With DD-PBE0 on HSE06 geometries, we obtain for tantalum on the hafnium site next to nitrogen on the oxygen site in HZO (Pc) (polar orthorhombic phase, Hf and Zr in alternate (001) planes, charge +1, spin 1/2, on the O site with 2 Hf and 1 Zr at a mean 2.11 Å, about C1 symmetry, nucleus: Zr with 6 O at 2.03 to 2.26 Å and 1 N at 2.28 Å, 2.28 Å from the atom with the most spin) (remark: not checked against measurements; this charge is never the stable one) a quadrupole coupling eQVzz/h of ⁹¹Zr of -24.2 MHz.
Calculations on a vacant oxygen site next to gallium on the zirconium site in m-zirconium dioxide (charge +2, spin 1/2, on the O site with 3 Zr at a mean 2.09 Å, about C1 symmetry, nucleus: Zr with 7 O at 2.04 to 2.30 Å, 4.47 Å from the atom with the most spin) with DD-PBE0 on HSE06 geometries (remark: the isotropic part lacks core polarization) yield an axial ⁹¹Zr hyperfine coupling b (A∥ = a + 2b) of -0.79 MHz.
Calculations on interstitial O at the coincidence interface of Al-terminated θ-CuAl2(001) with N-terminated WC-type TaN(0001) (one solute atom per 1.08 nm², matched at 3:15 surface cells, rotated by 15°, TaN strained by 0.1% and -3.7%) with GGA-PBEsol (remark: the same calculation in r2SCAN missed its lab check; an idealized interface, with no sites tried inside the TaN; the fracture surfaces are metastable; the conductor would break within itself first) yield a Rice-Wang change in the work of separation per solute atom (negative if embrittling) (solute on the CuAl2 fracture surface) of 0.10 eV.
With r2SCAN-D4/SMD//B3LYP-D4, we obtain for the aqueous cleavage of the Si-N bond of Si(NH2)2(OH)-NHSiH3 (a cluster model of silicon nitride) by water (4 further explicit waters, in pure water, an alternative to the lowest path found, associative path) (remark: this method missed its lab check; ωB97M-V's Si-N barriers are far below those from measured etch rates) a Gibbs energy barrier at 25 °C (largest rise from the reactants or any minimum reached first) of 40.5 kJ/mol.
With r2SCAN meta-GGA, we obtain for a Zn atom (bonded to 4 O; to 3 O without the defect; 3.92 Å from the defect) at interstitial H (charge +1; as a hydroxyl; nearest metals Zn at 2.4 Å, Zn at 2.5 Å, In at 2.6 Å, In at 2.9 Å and Zn at 2.9 Å) in amorphous In-Zn mixed oxide with a molar In-to-Zn ratio of 1:3 (remark: not checked against measurements; a learned potential made the glass; includes a lasting rearrangement of the glass; without the cell's charged background, about 0.2 eV higher per unit of positive charge; with the core hole its sign may differ) an initial-state Zn 1s binding-energy shift (relative to its element's mean in the defect-free film) of 0.37 eV and an initial-state Zn 1s binding-energy shift (relative to the same atom without the defect) of -0.44 eV.
Calculations on the sublimation 1/2 Cd2(C12H28NP2Se2)2(Me)2(s) → CdC13H31NP2Se2(g) (C12H28NP2Se2 has SMILES CC(C)P(=[Se])(N=P([Se-])(C(C)C)C(C)C)C(C)C) (molecular solid crystallizing in P-1, primitive cell containing 1 formula unit) with rev-vdW-DF2 (remark: this method missed its lab check on differences between like compounds; this functional's sublimation energies depend on the pseudopotentials) yield a static sublimation energy (no vibrations) of 150.9 kJ/mol and a sublimation enthalpy at 298 K of 146.7 kJ/mol.
Calculations on copper on the silicon site in zinc-blende SiGe (chemically ordered alloy, total spin moment of 1 μ_B in the -2 charge state and 0 μ_B in the -3 charge state) with HSE06 hybrid DFT (remark: such energies were too low in their lab check) yield a vertical photoionization energy (electron release from charge -3) of 0.17 eV and a vertical emission energy if radiative (hole capture at charge -3) of 0.92 eV.
With HSE06 on r2SCAN geometries, we obtain for an O atom (of a hydroxyl; neighbours Zn at 1.93 Å (which has 4 O), Ga at 1.94 Å (6 O); H at 0.973 Å; 0.97 Å from the defect) at interstitial H (charge -1; as a hydroxyl; nearest metals Zn at 2.3 Å, Ga at 2.4 Å, Zn at 2.9 Å, Ga at 2.9 Å and Ga at 3.1 Å) in amorphous Ga-Zn oxide (Ga:Zn = 2:1) (remark: such values missed their lab check; a learned potential made the glass; metals trap two of the electrons; includes a lasting rearrangement of the glass; the sign means little, as η is near 1) a quadrupole coupling C_Q of ¹⁷O of 6.25 MHz and a field-gradient asymmetry η of 0.94.
With HSEsol, we obtain for silicon on the aluminum site next to magnesium on the aluminum site in θ-aluminum oxide (C2/m) (most stable geometry for each charge state) (remark: the supercell may bias an open shell's anisotropy; not checked against measurements) a lowest principal value of the elastic dipole (positive if it expands the crystal) (charge +1, Fermi level at the valence band top) of 0.4 eV, a middle principal value of the elastic dipole (positive if it expands the crystal) (charge +1, Fermi level at the valence band top) of 5.7 eV and a highest principal value of the elastic dipole (positive if it expands the crystal) (charge +1, Fermi level at the valence band top) of 8.3 eV.
With GGA-PBEsol, we obtain for in-plane diffusion of O in the Σ3 (112)/[1-10] symmetric tilt GB of BCC Ta (remark: the same calculation in r2SCAN missed its lab check) a segregation energy from its most stable site in bulk Ta (negative if bound) of -0.35 eV.
With HSE06 hybrid DFT, we obtain for beryllium on the silicon site next to beryllium on the silicon site in 4H-silicon carbide (4H polytype, charge -1, spin 1/2, on the hexagonal site of Si and the hexagonal site of Si, about C1 symmetry, nucleus: C with 4 Si at 1.88 to 1.93 Å, 2.96 Å from the atom with the most spin) a principal ¹³C hyperfine value (smallest in size) of 5.53 MHz, a principal ¹³C hyperfine value (middle in size) of 5.85 MHz, a principal ¹³C hyperfine value (largest in size) of 27.0 MHz and a core-polarization part of the isotropic ¹³C hyperfine coupling of -7.89 MHz.
Calculations on F-43m GaSb containing 5.5×10²⁰ cm⁻³ of S_Sb defects (3.12% of Sb sites) (neutral dopants in a periodic supercell, lattice constants fixed at the undoped r2SCAN+rVV10 values, without SOC) with r2SCAN meta-GGA (remark: the same calculation in HSE06 missed its lab check) yield a rise of the absorption edge (undoped host with as many electrons in rigid bands) of 0.592 eV, an optical effective mass (undoped host with as many electrons in rigid bands) of 0.171 m_e and a unscreened plasma energy (undoped host with as many electrons in rigid bands) of 2.11 eV.